Ti-substituted InGaZnO$_{4}$ (R3m, 11.1% of the In sublattice, 1.4×10²¹ cm⁻³), crystal with Ga and Zn in separate layers, periodic array of neutral dopants, at the undoped r2SCAN lattice, no spin-orbit coupling
functional: r²SCAN
remark: not checked against measurements; its carriers are neither clearly free nor bound
mean energy of the third-lowest majority-spin Ti d level in the conduction band (above the valence band edge): 3.39 eV
bottom of the third-lowest majority-spin Ti d level in the conduction band (above the valence band edge): 3.35 eV
top of the third-lowest majority-spin Ti d level in the conduction band (above the valence band edge): 3.41 eV
filling of the third-lowest majority-spin Ti d level in the conduction band: 0.0 %
share on Ti of the third-lowest majority-spin Ti d level in the conduction band: 84 %